Q: What does r2SCAN+rVV10 with HSE06 band edges give for a C dopant on a Sb site (CSb) in AlIn2Sb3 [I-4m2] (4f (0, 0.5, 0.58), growth limit minimizing the defect's ΔH_f)?
A: The formation energy at the VBM for charge state 0 is 2.99 eV and the formation energy at the VBM for charge state -1 is 3.01 eV.

Q: What does r2SCAN+rVV10 with HSE06 band edges give for a Fe dopant on a Hf site (FeHf) in ordered Hf0.75Zr0.25S2 [R-3m] (Δμ at the growth limit of lowest defect ΔH_f)?
A: The formation energy at the VBM for charge state +1 is 1.37 eV, the formation energy at the VBM for charge state 0 is 1.75 eV, the formation energy at the VBM for charge state -1 is 2.34 eV and the formation energy at the VBM for charge state -2 is 3.85 eV.